DFT results

formula & symmetry & functional & result \\
\hline
tetragonal Sr$_{2}$AgZn$_{4}$In$_{3}$ & P$\bar{4}$m2 & r2SCAN & number of 4d electrons per silver atom in filled states 9.9; band center ε_4d − E$_{F}$ of occupied Ag states -4.94 eV; number of 3d electrons per zinc atom in filled states 10; band center ε_3d − E$_{F}$ of occupied Zn states -7.47 eV; number of 5s electrons per indium atom in filled states 1.6; band center ε_5s − E$_{F}$ of occupied In states -5.65 eV \\
Fe8Co2Ge & C2/m & r2SCAN & number of 4p electrons per germanium atom in filled states 3.3; band center ε_4p − E$_{F}$ of occupied Ge states -4.61 eV \\
orthorhombic Ba$_{2}$Mg$_{2}$B$_{2}$TeO$_{10}$ & Cmce & r2SCAN & number of 5p electrons per barium atom in filled states 5.9; mean energy of the filled barium 5p states measured from the valence band edge -10.31 eV; number of 2p electrons per boron atom in filled states 1.1; mean energy of the filled boron 2p states measured from the valence band edge -4.59 eV; number of 5s electrons per tellurium atom in filled states 0.7; mean energy of the filled tellurium 5s states measured from the valence band edge -9.29 eV \\
Ca3Fe4P4 & I-43m & r2SCAN & number of 3d electrons per iron atom in filled states 6.9; mean energy of the filled iron 3d states measured from the valence band edge -2.40 eV; number of 3p electrons per phosphorus atom in filled states 4.3; mean energy of the filled phosphorus 3p states measured from the valence band edge -3.86 eV \\
orthorhombic CdH$_{2}$SeBr$_{2}$ & Cmc2$_{1}$ & r2SCAN+rVV10 & number of 4p electrons per bromine atom in filled states 5.6; mean energy of the filled bromine 4p states measured from the valence band edge -1.17 eV \\
tetragonal RaAc$_{2}$MnS$_{5}$ & I4/mcm & r2SCAN+rVV10 & number of 3d electrons per manganese atom in filled states 5.4; mean energy of the filled manganese 3d states measured from the valence band edge -2.45 eV; number of 6d electrons per actinium atom in filled states 1.8; number of 5f electrons per actinium atom in filled states 0.5; mean energy of the filled actinium 5f states measured from the valence band edge -2.79 eV; number of 3p electrons per sulfur atom in filled states 4.9 \\
hcp Ar & - & r2SCAN+rVV10 & number of 3p electrons per argon atom in filled states 6.0; mean energy of the filled argon 3p states measured from the valence band edge -0.59 eV \\
tetragonal La$_{2}$Cu$_{4}$Al$_{3}$Sn & P$\bar{4}$m2 & r2SCAN & number of 5d electrons per lanthanum atom in filled states 2.3; band center ε_5d − E$_{F}$ of occupied La states -2.11 eV; number of 4f electrons per lanthanum atom in filled states 0.1; band center ε_4f − E$_{F}$ of occupied La states -1.73 eV; number of 3d electrons per copper atom in filled states 9.7; band center ε_3d − E$_{F}$ of occupied Cu states -3.32 eV \\
DyAl3Cl12 & P3112 & r2SCAN+rVV10 & number of 5d electrons per dysprosium atom in filled states 1.6; number of 3p electrons per aluminum atom in filled states 1.4; number of 3p electrons per chlorine atom in filled states 5.4; mean energy of the filled chlorine 3p states measured from the valence band edge -1.83 eV \\
triclinic LiYMo$_{2}$O$_{8}$ & P$\bar{1}$ & r2SCAN & number of 4d electrons per yttrium atom in filled states 1.1; mean energy of the filled yttrium 4d states measured from the valence band edge -3.07 eV; number of 4d electrons per molybdenum atom in filled states 3.4; mean energy of the filled molybdenum 4d states measured from the valence band edge -3.83 eV; number of 2p electrons per oxygen atom in filled states 4.8; mean energy of the filled oxygen 2p states measured from the valence band edge -2.12 eV \\
Sr2CuZn7 & P-4m2 & r2SCAN & number of 3d electrons per copper atom in filled states 9.9; band center ε_3d − E$_{F}$ of occupied Cu states -2.95 eV; number of 3d electrons per zinc atom in filled states 10; band center ε_3d − E$_{F}$ of occupied Zn states -7.39 eV \\
monoclinic Zr$_{8}$Fe$_{2}$Ni & C2/m & r2SCAN & number of 4d electrons per zirconium atom in filled states 3.1; band center ε_4d − E$_{F}$ of occupied Zr states -1.81 eV; number of 3d electrons per iron atom in filled states 6.9; band center ε_3d − E$_{F}$ of occupied Fe states -1.83 eV; number of 3d electrons per nickel atom in filled states 8.8; band center ε_3d − E$_{F}$ of occupied Ni states -2.34 eV \\